Calculated properties

* the aqueous oxidation of the Ge-Si bond of Ge(SiH3)(OH)2-SiH3 (a cluster model of SiGe) by H2O2, 4 further explicit waters, etchant at 1 mol/L, multistep oxidation: ωB97M-V/SMD//B3LYP-D4 (remark: this method missed its lab check; the change with temperature is unreliable; ωB97M-V's barriers for Ge and SiGe are far above those from measured etch rates) maximum Gibbs energy rise from the reactants or any minimum to a later transition state at 80 °C 103.2 kJ mol⁻¹, log10 of the Eyring rate constant per bond (s⁻¹) at 80 °C and 1 M etchant -2.4
* a Ga dangling bond (backed by three N) near the interface of SiO2 on GaN(1-100), 0.6 Å into the GaN from interface 1: HISS (remark: one site in one model; the same calculation in HSE06 failed its lab check on Si and SiC) effective electron correlation energy, U_eff, of the defect in charge state 0 1.03 eV